rhombohedral Cs3RbCdCr3Br12 [R-3, No. 148] by r2SCAN+rVV10 → incompressibility 31 GPa
rhombohedral Na6WO6 [R-3, No. 148] by hybrid DFT (HSE06) → theoretical direct gap Eg^dir 4.51 eV, theoretical band gap including spin-orbit coupling 4.47 eV
trigonal Pd2In3 [P-3m1, No. 164] by DFT (r2SCAN) → V/N 20.0 A^3/atom
monoclinic Fe9Al13Ge2 (001) surface [C2/m, No. 12] by DFT (r2SCAN) → surface energy γ 1.39 J m-2
monoclinic Fe7O11 [C2/c, No. 15], double counting: following, bands: pbesol, kelvin: 600 by PBEsol+DMFT at 600 K, paramagnetic → Eg (DMFT, paramagnetic) 0.6 eV, maximum persistent local moment μ_loc (one Cartesian component, paramagnetic DMFT) 4.70 μ_B, largest instantaneous local magnetic moment along one axis from DMFT 4.73 μ_B
hexagonal TiNb3Te6 (11-22) surface [P6_322, No. 182] by r2SCAN+rVV10 → WF 4.60 eV
orthorhombic CaCuCoF7 [Imma, No. 74] by r2SCAN+U → V/N 13.0 A^3/atom
YS2 [P21/c] by r2SCAN+rVV10 → total magnetic moment per atom 0.00 μB/atom
monoclinic CsTe3I [C2/m, No. 12] by DFT (r2SCAN) → V/N 48.4 A^3/atom
FeMoF6 [P2/c], (010) surface by r2SCAN+U → surface energy γ 0.71 J m-2
rhombohedral B4C (01-12) surface by DFT (r2SCAN) → surface energy γ 2.51 J m-2
monoclinic MnV4Te4 (20-1) surface [Cm, No. 8] by r2SCAN+rVV10 → surface energy γ 0.47 J m-2